Calculated properties

* Ga solute at the Σ17 (530)[001] symmetrical tilt GB in bcc Mo, solute swapped for a Mo atom 2.6 Å from the plane of the boundary, one per 0.87 nm² of boundary area: r2SCAN (remark: this method missed its lab check) energy of the segregated solute minus that of the solute on a substitutional site in bulk Mo -0.08 eV
* Sn segregant at the N-terminated Mo(110)/TiN(111) coincidence interface, Γ = 1/0.98 atoms/nm², 14:13 interface supercell, twisted by 0.8°, TiN lattice strained 0.2% and -2.7%: RPBE (remark: not checked against measurements; an idealized interface, with no sites tried inside the TiN) energy change on moving the solute from a substitutional site in bulk Mo to the most stable segregation site -0.39 eV
* Zr at the coincidence-site interface formed by joining Mo(110) to Ru(0001), Mo-site substitution (most open site), one solute atom every 1.05 nm², 15:16 lattice match of surface cells, rotated 24.7°, Ru under 3% and 0.9% strain: r2SCAN (remark: not checked against measurements; an idealized interface, with no sites tried inside the Ru) energy of the segregated solute minus that of the solute on a substitutional site in bulk Mo -0.38 eV
* aluminum at the coincidence-lattice interface of molybdenum (110) with the nitrogen-terminated (0001) face of WC-type TaN, Γ = 1/1.05 atoms/nm², 15:14 interface supercell, twisted by 0.4°, TaN lattice strained 1.4% and -0.7%: PBEsol (remark: not checked against measurements; an idealized interface, with no sites tried inside the TaN) energy change on moving the solute from a substitutional site in bulk Mo to the most stable segregation site -0.08 eV
* S at the CSL interface of Mo(110) with two graphene layers, solute substituted into the most highly compressed Mo site, one per 1.12 nm², 16:22 surface cells matched, rotation angle 6.2°, graphene strains -0.1% and -2.6%: r²SCAN+rVV10 (remark: not checked against measurements; an idealized interface, with no sites tried inside the graphene) energy of the segregated solute minus that of the solute on a substitutional site in bulk Mo -2.01 eV
* Cu at the Mo(110)/Si-terminated 3C-SiC(111) coincidence interface, substituting on the most open Mo site, one solute atom per 0.84 nm², matched at 6:5 surface cells, rotated by 19.5°, SiC strained by 2.3% and 0.2%: r2SCAN (remark: not checked against measurements; an idealized interface, with no sites tried inside the SiC) energy of the segregated solute minus that of the solute on a substitutional site in bulk Mo -0.40 eV
* Ge at the Mo(110)/bcc Ta(110) coincidence interface, one solute per 0.63 nm² of interface, lattice-matched at 9:8 surface cells with a 19.5° twist, mismatch strain of 1.1% and 1.1% taken up by Ta: PBEsol (remark: not checked against measurements; an idealized interface, with no sites tried inside the Ta; an atom of the conductor has entered the other material) energy change on moving the solute from a substitutional site in bulk Mo to the most stable segregation site -0.74 eV